Computed values

## La3Ir2Ge3 [Cmcm]
DFT (r2SCAN) results
theoretical band gap with spin-orbit coupling: 0.00 eV

## Sc6HfAl [P4/mmm]
DFT (r2SCAN) results
theoretical band gap with spin-orbit coupling: 0.00 eV

## ScNiPtCu [Pmmm]
DFT (r2SCAN) results
theoretical band gap with spin-orbit coupling: 0.00 eV

## La8Co2Pt3 [C2/m, no. 12]
DFT (r2SCAN) results
theoretical band gap with spin-orbit coupling: 0.00 eV

## Sr2Sc2Bi2S [I4/mmm, no. 139]
r2SCAN+rVV10 results
theoretical band gap with spin-orbit coupling: 0.00 eV

## Ti2BiS [R-3m, no. 166]
DFT (r2SCAN) results
theoretical band gap with spin-orbit coupling: 0.00 eV

## Ag4TeS5 [I4/m, no. 87]
hybrid DFT (HSE06) results
theoretical band gap with spin-orbit coupling: 0.00 eV

## Mg4IrAg [C2/m]
DFT (r2SCAN) results
theoretical band gap with spin-orbit coupling: 0.00 eV